Q: What does HSE06 give for the Va_{Al} defect in sapphire (aluminum(III) oxide) (defect charge -2, electron spin 1/2, point symmetry ~C1)?
A: The combined contribution of all aluminum atoms to the net spin magnetisation is -0.02 electrons and the combined contribution of all oxygen atoms to the net spin magnetisation is 1.02 electrons.